First-principles data

β-GeS2 (space group P21/c), Sm on Ge's site, site 4e at 0.17 0.69 0.78
functional: r2SCAN+rVV10 with HSE06 band edges
non-4f unpaired-electron count for net charge +3: 0.00
non-4f unpaired-electron count for net charge +1: 0.00
non-4f unpaired-electron count for net charge 0: 1
non-4f unpaired-electron count for net charge -1: 0.00

PrBO₃ (space group Pnma), Pr self-interstitial
functional: r2SCAN with HSE06 band edges
non-4f unpaired-electron count for net charge +3: 0.00
non-4f unpaired-electron count for net charge +2: 1
non-4f unpaired-electron count for net charge +1: 0.00
non-4f unpaired-electron count for net charge 0: 1
non-4f unpaired-electron count for net charge -1: 0.00
non-4f unpaired-electron count for net charge -2: 1

NdB₃O₆ (space group C2/c), Mg dopant on a Nd site
functional: r2SCAN with HSE06 band edges
remark: further charges may be stable
non-4f unpaired-electron count for net charge 0: 1
non-4f unpaired-electron count for net charge -1: 0.00

Ca₆Sb₂AsP (space group P2₁/c), Er dopant on a Ca site, atomic position 4e: 0.37, 0.05, 0.25
functional: r2SCAN+rVV10 with HSE06 band edges
non-4f unpaired-electron count for net charge +1: 0.00
non-4f unpaired-electron count for net charge 0: 1

SrNiF₆ (space group R3̄m), Nd dopant on a Sr site
functional: r2SCAN with HSE06 band edges
remark: further charges may be stable
non-4f unpaired-electron count for net charge +1: 0.00
non-4f unpaired-electron count for net charge 0: 1

Na5Hf2F13 (space group C2/m), Pr on Na's site, site 2a at 0 0 0
functional: r2SCAN with HSE06 band edges
non-4f unpaired-electron count for net charge +2: 0.00
non-4f unpaired-electron count for net charge +1: 1
non-4f unpaired-electron count for net charge 0: 0.00
non-4f unpaired-electron count for net charge -1: 1